First-principles data

transition-state theory on rev-vdW-DF2//r²SCAN+rVV10 gives the reaction [C4H9S]* + HfCl4 → Cl* + [C4H9S]HfCl3* at a full inhibitor layer of butanethiol (bound by BuSH → C4H9S* + ½ H2; 5.3 per nm²), less one molecule per cell, on tungsten (110) surface with an ordered (2×1) oxygen adlayer in three-fold hollows at half-monolayer coverage (1.70 nm² cell, gas at 10 Pa) (remark: not checked against measurements; from a constrained structure, not a true saddle; the product can fall back, so it assumes a further step that takes 1 s; the reference layer relaxed to a lower form; the top may be a constrained point on the way into the layer; with estimated vibrations) a log10 of the net rate per site in s⁻¹ at 150 °C, for this reaction in the absence of competing ones of -11.9, a log10 of the net rate per site in s⁻¹ at 250 °C, for this reaction in the absence of competing ones of -9.7 and a log10 of the net rate per site in s⁻¹ at 350 °C, for this reaction in the absence of competing ones of -9.3. transition-state theory on optB88-vdW//r²SCAN+rVV10 predicts that the reaction [C2H5O]* + HfCl4 → Cl* + [C2H5O]HfCl3 at a full inhibitor layer of ethanol (bound by EtOH → C2H5O* + ½ H2; 5.4 per nm²) on clean Co(0001) (1.47 nm² cell, gas at 10 Pa) (remark: not checked against measurements; a lower path may exist; from a constrained structure, not a true saddle; the top may be a constrained point on the way into the layer; with estimated vibrations) has a log10 of the net rate per site in s⁻¹ at 150 °C, for this reaction in the absence of competing ones of -5.6, a log10 of the net rate per site in s⁻¹ at 250 °C, for this reaction in the absence of competing ones of -4.7 and a log10 of the net rate per site in s⁻¹ at 350 °C, for this reaction in the absence of competing ones of -4.0. transition-state theory on r²SCAN+rVV10 gives the reaction [C6H6N]* + AlCl3 → Cl* + [C6H6N]AlCl2 at a full inhibitor layer of aniline (bound by aniline → C6H6N* + ½ H2; 5.4 per nm²), less one molecule per cell, on bare Cu(111) (1.48 nm² cell, gas at 10 Pa) (remark: not checked against measurements; a lower path may exist; with estimated vibrations) a log10 of the net rate per site in s⁻¹ at 150 °C, for this reaction in the absence of competing ones of -1.0, a log10 of the net rate per site in s⁻¹ at 250 °C, for this reaction in the absence of competing ones of -0.7 and a log10 of the net rate per site in s⁻¹ at 350 °C, for this reaction in the absence of competing ones of -0.5. transition-state theory on optB88-vdW//r²SCAN+rVV10 gives the reaction Ru(tmm)(CO)3 → Ru(tmm)(CO)2* + CO (Ru(tmm)(CO)3 = tricarbonyl(trimethylenemethane)ruthenium) on TiN(111) slab with NH groups filling all the positions that would continue the N sublattice (0.93 nm² cell, gas at 10 Pa) (remark: r2SCAN+rVV10 missed its lab check on sticking probabilities; a product has no bond to the surface, and might desorb) a log10 of the net rate per site in s⁻¹ at 150 °C, for this reaction in the absence of competing ones of -11.1, a log10 of the net rate per site in s⁻¹ at 250 °C, for this reaction in the absence of competing ones of -8.7, a log10 of the net rate per site in s⁻¹ at 350 °C, for this reaction in the absence of competing ones of -7.1 and a log10 of the net rate per site in s⁻¹ at 450 °C, for this reaction in the absence of competing ones of -5.9.